DFT results

crystal & space group & case & method & defect formation energy [eV] \\
\hline
MgS$_2$Te$_2$Zn$_3$ & P3m1, trigonal & neutral Te vacancy ($\mathrm{V_{Te}}$) (site 1 of 4), vs. pure elements, 48 atoms/cell & r2SCAN+D4 & 3.26 \\